DFT results

A suspended 0.8 nm diameter [110]-oriented nanowire of tungsten (Im-3m, no. 229) (14 atoms/cell) was studied in r2SCAN, where its broken-bond fraction of the ideal bulk-truncated structure (bulk bonds ≤ 3.3 Å) equals 37 % and its undercoordinated atom fraction (as cut, before relaxation) equals 86 %.
A suspended 0.43 nm diameter [111]-oriented nanowire of rhodium (Fm-3m, no. 225) (7 atoms/cell) was studied in r2SCAN, where its broken-bond fraction of the ideal bulk-truncated structure (bulk bonds ≤ 3.23 Å) equals 57 % and its undercoordinated atom fraction (as cut, before relaxation) equals 100 %.
A free-standing 0.62 nm diameter [100] nanowire of NbAs (I41md) (6 atoms per repeat, as Nb3As3) was studied in r2SCAN, where its broken-bond fraction of the ideal bulk-truncated structure (bulk bonds ≤ 3.16 Å) equals 33 % and its undercoordinated atom fraction (as cut, before relaxation) equals 100 %.
A free-standing 1.16 nm diameter [100] nanowire of RhAl (Pm-3m) (24 atoms per repeat, as Al12Rh12) was studied in r2SCAN, where its broken-bond fraction of the ideal bulk-truncated structure (bulk bonds ≤ 3.09 Å) equals 22 % and its undercoordinated atom fraction (as cut, before relaxation) equals 67 %.
A free-standing 0.92 nm diameter [100] nanowire of Al3Sc (Pm-3m) (16 atoms per repeat, as Al12Sc4) was studied in r2SCAN, where its broken-bond fraction of the ideal bulk-truncated structure (bulk bonds ≤ 3.47 Å) equals 31 % and its undercoordinated atom fraction (as cut, before relaxation) equals 88 %.
Within r2SCAN, a suspended 0.82 nm diameter [110]-oriented nanowire of molybdenum disilicide (I4/mmm, no. 139) (18 atoms per unit cell, composition Mo6Si12) is found to have a broken-bond fraction of the ideal bulk-truncated structure (bulk bonds ≤ 3.13 Å) of 31 % and an undercoordinated atom fraction (as cut, before relaxation) of 89 %.
Within r2SCAN, a suspended 0.48 nm diameter [110]-oriented nanowire of copper (Fm-3m, no. 225) (4 atoms/cell) is found to have a broken-bond fraction of the ideal bulk-truncated structure (bulk bonds ≤ 3.03 Å) of 46 % and an undercoordinated atom fraction (as cut, before relaxation) of 100 %.
Within r2SCAN, a suspended 0.65 nm diameter [2-1-10]-oriented nanowire of vanadium disilicide (P6_222, no. 180) (12 atoms per unit cell, composition V4Si8) is found to have a broken-bond fraction of the ideal bulk-truncated structure (bulk bonds ≤ 2.99 Å) of 37 % and an undercoordinated atom fraction (as cut, before relaxation) of 92 %.
A free-standing 0.44 nm diameter [010] nanowire of TiSi2 (Fddd) (with a the shortest axis and c the longest, 9 atoms per repeat, as Ti3Si6) was studied in r2SCAN, where its broken-bond fraction of the ideal bulk-truncated structure (bulk bonds ≤ 3.06 Å) equals 53 % and its undercoordinated atom fraction (as cut, before relaxation) equals 100 %.
Within r2SCAN, a suspended 0.55 nm diameter [110]-oriented nanowire of dimolybdenum nitride (I4_1/amd, no. 141) (12 atoms per unit cell, composition Mo8N4) is found to have a broken-bond fraction of the ideal bulk-truncated structure (bulk bonds ≤ 2.51 Å) of 38 % and an undercoordinated atom fraction (as cut, before relaxation) of 83 %.
A suspended 0.6 nm diameter [110]-oriented nanowire of titanium aluminide (P4/mmm, no. 123) (indices of the four-atom cell, 5 atoms per repeat, as Al3Ti2) was studied in r2SCAN, where its broken-bond fraction of the ideal bulk-truncated structure (bulk bonds ≤ 3.37 Å) equals 43 % and its undercoordinated atom fraction (as cut, before relaxation) equals 100 %.
Within r2SCAN, a suspended 1.21 nm diameter [100]-oriented nanowire of cobalt monosilicide (P2_13, no. 198) (48 atoms per unit cell, composition Co24Si24) is found to have a broken-bond fraction of the ideal bulk-truncated structure (bulk bonds ≤ 2.75 Å) of 20 % and an undercoordinated atom fraction (as cut, before relaxation) of 58 %.
A suspended 0.96 nm diameter [100]-oriented nanowire of cobalt aluminide (Pm-3m, no. 221) (18 atoms per unit cell, composition Al9Co9) was studied in PBEsol, where its broken-bond fraction of the ideal bulk-truncated structure (bulk bonds ≤ 2.93 Å) equals 25 % and its undercoordinated atom fraction (as cut, before relaxation) equals 78 %.
Within r2SCAN, a suspended 0.45 nm diameter [100]-oriented nanowire of aluminum (Fm-3m, no. 225) (4 atoms/cell) is found to have a broken-bond fraction of the ideal bulk-truncated structure (bulk bonds ≤ 3.38 Å) of 58 % and an undercoordinated atom fraction (as cut, before relaxation) of 100 %.
Within r2SCAN, a suspended 0.46 nm diameter [100]-oriented nanowire of rhodium silicide (P2_13, no. 198) (6 atoms per unit cell, composition Rh3Si3) is found to have a broken-bond fraction of the ideal bulk-truncated structure (bulk bonds ≤ 2.98 Å) of 56 % and an undercoordinated atom fraction (as cut, before relaxation) of 100 %.
Within r2SCAN, a suspended 0.43 nm diameter [100]-oriented nanowire of iridium (Fm-3m, no. 225) (4 atoms/cell) is found to have a broken-bond fraction of the ideal bulk-truncated structure (bulk bonds ≤ 3.27 Å) of 58 % and an undercoordinated atom fraction (as cut, before relaxation) of 100 %.